crystal	functional	height of Zr above the clean surface's top atoms [Å]	displacement of Zr from the lattice site [Å]	distance from Zr to the nearest Cu [Å]	Bader charge of Zr [e]	largest displacement of a host atom [Å]
Zr_Cu in the outermost atomic layer of Cu(111)	rev-vdW-DF2	0.41	0.41	2.63	1.29	0.05